interstitial oxygen in low-density amorphous InGaZnO₄ (5.53 g/cm³) (peroxide site, bond lengths at q = 0: O(1)–Ga 1.91 Å, O(1)–Zn 2.02 Å, O(2)–Zn 1.90 Å, O(2)–In 2.20 Å) was studied in r2SCAN meta-GGA (remark: a learned potential made the glass; not checked against measurements, and a related check on crystals missed; a single hole may be bound too weakly; one site in one model; includes a lasting rearrangement of the glass; a lower form of another sort isn't counted), where its defect correlation energy U_eff equals -0.45 eV.